We ran HSE12s on a (001)-oriented surface of Au<sub>5</sub>Zn<sub>2</sub>Al<sub>2</sub> (C2/m) (5.2 Å film) (remark: doubtful: it includes the strain energy of another functional's geometry) and found that its specific surface energy is 0.62 J/m2. When a (001)-oriented surface of baryte (BaSO<sub>4</sub>) (7.1 Å film) is calculated with r2SCAN, the specific surface energy is 0.40 J/m2. We ran HSE06 on a (11-20)-oriented surface of Ag<sub>4</sub>CuIn<sub>3</sub> (P3m1) (7.7 Å film) (remark: doubtful: it includes the strain energy of another functional's geometry) and found that its specific surface energy is 0.55 J/m2. When a (100)-oriented surface of CsThS<sub>2</sub>F (P2<sub>1</sub>/m) (7.9 Å film) is calculated with r2SCAN, the specific surface energy is 0.46 J/m2. We ran r2SCAN on a (10-10)-oriented surface of Ba<sub>2</sub>Ag<sub>6</sub>In (P-3m1) (10.9 Å film) and found that its specific surface energy is 0.53 J/m2. When a (110)-oriented surface of V<sub>5</sub>Cr<sub>4</sub>Ni (P4/mmm) (4.1 Å film) is calculated with r2SCAN, the specific surface energy is 2.99 J/m2. We ran r2SCAN on a (100)-oriented surface of RbCaCl<sub>3</sub> (P4/mbm) (11.0 Å film) and found that its specific surface energy is 0.30 J/m2. We ran PBEsol on the (110) surface of Mg3BN3 (P4/mmm) (4.4 Å film) and found that its specific surface energy is 0.82 J/m2. We ran r2SCAN on the (001) surface of FePSe (P21/c) (5.3 Å film) and found that its specific surface energy is 0.77 J/m2. We ran PBEsol on a (101)-oriented surface of ScTi<sub>2</sub>Co<sub>3</sub> (P4/mmm) (11.3 Å film) and found that its specific surface energy is 2.39 J/m2. We ran HSE06 on a (11-20)-oriented surface of Ga<sub>3</sub>AlP<sub>2</sub>Sb<sub>2</sub> (R3m) (8.2 Å film) (remark: doubtful: it includes the strain energy of another functional's geometry) and found that its specific surface energy is 0.52 J/m2. We ran HSE06 on a (010)-oriented surface of Ba<sub>2</sub>PtAs<sub>2</sub> (C2/m) (8.5 Å film) (remark: doubtful: it includes the strain energy of another functional's geometry) and found that its specific surface energy is 0.68 J/m2.